With PBEsol+DMFT, we obtain for orthorhombic HfTaWMo intermetallic [No. 35] (same cell size and shape as TiTaWMo) a maximum long-time d-shell magnetic moment in the paramagnetic phase of 0.068 μ_B, a largest equal-time local magnetic moment of any d shell of 1.737 μ_B and a m*/m$_{band}$ of 1.022.
Calculations on hexagonal TiSTe [No. 187] (same cell size and shape as MoSTe) with PBEsol+DMFT yield a maximum long-time d-shell magnetic moment in the paramagnetic phase of 0.292 μ_B, a largest equal-time local magnetic moment of any d shell of 1.656 μ_B and a m*/m$_{band}$ of 1.159.